Calculated properties

We ran r²SCAN on tetragonal Ca₂Ir₃CuGe₄ (P-4m2) and found that its imaginary part of the dielectric constant due to interband transitions at 3 eV is 7.1 and its imaginary part of the dielectric constant due to interband transitions at 5 eV is 5.6.

We ran r²SCAN on tetragonal Zr₃NbRu₂ (P4/mmm) and found that its imaginary part of the dielectric constant due to interband transitions at 3 eV is 19 and its imaginary part of the dielectric constant due to interband transitions at 5 eV is 14.